{"formula": "InGaAlSb3", "sg": "P3m1, No. 156", "case": "(11-20) surface, film thickness 6.7 Å", "xc": "HSE06 hybrid DFT", "ionization potential [eV]": 5.09}
{"formula": "ThPdSn", "sg": "F-43m", "case": "(110) surface, 14.2 Å film", "xc": "r2SCAN meta-GGA", "ionization potential [eV]": 3.52}
{"formula": "SnPt2Se6", "sg": "C2/m, No. 12", "case": "atomically thin sheet, N = 2 layers", "xc": "r2SCAN+rVV10", "ionization potential [eV]": 5.41}
{"formula": "Ga3P2As", "sg": "P3m1, No. 156", "case": "(11-20) surface, film thickness 7.9 Å", "xc": "DFT (PBEsol)", "ionization potential [eV]": 5.26}
{"formula": "Sn4SSe2Te", "sg": "Pm, No. 6", "case": "atomically thin sheet, 1L", "xc": "rev-vdW-DF2", "remark": "doubtful", "ionization potential [eV]": 4.58}
{"formula": "Hg2SSe", "sg": "P3m1", "case": "(11-20) surface, 6.4 Å film", "xc": "DFT (PBE)", "ionization potential [eV]": 5.61}
{"formula": "beta-Si3N4", "sg": "P63/m, No. 176", "case": "(0001) surface, film thickness 7.3 Å", "xc": "DFT-LDA", "ionization potential [eV]": 6.06}
{"formula": "MgZnF4", "sg": "Cmmm, No. 65", "case": "(100) surface, film thickness 13.4 Å", "xc": "DFT (PBE)", "ionization potential [eV]": 8.98}
{"formula": "InGaAl2S6", "sg": "Cm, No. 8", "case": "(010) surface, film thickness 7.4 Å", "xc": "HSE06@PBE", "ionization potential [eV]": 6.13}
{"formula": "ZnO", "sg": "F-43m", "case": "(110) surface, 6.4 Å film", "xc": "DFT-LDA", "ionization potential [eV]": 6.30, "expt.": "ZnO (P63mc): ionisation energy = 7.82 eV (photothreshold)"}
{"formula": "rock-salt MgO", "case": "(001) surface, film thickness 8.4 Å", "xc": "HSE03", "ionization potential [eV]": 6.19, "expt.": "MgO (Fm-3m): ionisation energy = 6.7 eV (MIES)"}
{"formula": "Ga4AlP2As3", "sg": "R3m, No. 160", "case": "(11-20) surface, film thickness 3.9 Å", "xc": "DFT-LDA", "ionization potential [eV]": 5.58}
{"formula": "monoclinic LaNbO4", "case": "(010) surface, film thickness 5.7 Å", "xc": "DFT (PBE)", "ionization potential [eV]": 6.51}
{"formula": "SiSn", "sg": "R-3m", "case": "(11-20) surface, 8.5 Å film, hydrogen-capped", "xc": "PW91", "ionization potential [eV]": 4.46}
{"formula": "2H-SnS2", "sg": "P-3m1", "case": "sheet, 3 layers", "xc": "PBE+D3(BJ)", "ionization potential [eV]": 6.68, "expt.": "SnS2 (P-3m1): ionisation energy = 6.44 eV (single crystal, 300 K, slight surface contamination, possible band bending, XPS)"}
{"formula": "LiBC5", "sg": "Amm2, No. 38", "case": "(010) surface, film thickness 7.6 Å", "xc": "PBEsol+D3", "ionization potential [eV]": 5.11}
{"formula": "WMoO6", "sg": "Pmc21", "case": "sheet, 1 layer", "xc": "LAK", "remark": "doubtful", "ionization potential [eV]": 9.20}
{"formula": "CuPt-type InAlP2", "case": "(11-20) surface, film thickness 6.1 Å", "xc": "HSE06@PBE", "ionization potential [eV]": 5.88}
{"formula": "In2AlP2Sb", "sg": "Imm2, No. 44", "case": "(010) surface, film thickness 10.7 Å", "xc": "DFT-LDA", "ionization potential [eV]": 4.81}
{"formula": "InGaS2", "sg": "R3m, No. 160", "case": "atomically thin sheet, N = 2 layers", "xc": "DFT-LDA", "remark": "doubtful", "ionization potential [eV]": 6.45}
{"formula": "Pt3S2Se4", "sg": "C2/m", "case": "sheet, 2 layers", "xc": "DFT-LDA", "ionization potential [eV]": 5.26}
{"formula": "beta-GaN", "case": "(110) surface, film thickness 6.4 Å", "xc": "WC", "ionization potential [eV]": 5.86, "expt.": "GaN (P63mc): ionisation energy = 7.5 eV (p-type; sum of electron affinity and band gap)"}
{"formula": "Si2N2O", "sg": "Cmc21, No. 36", "case": "(110) surface, film thickness 9.4 Å", "xc": "r2SCAN+rVV10", "ionization potential [eV]": 6.91}
{"formula": "LaCuOS", "sg": "P-6m2", "case": "(11-20) surface, 8.0 Å film", "xc": "HSE06 hybrid DFT", "ionization potential [eV]": 4.22}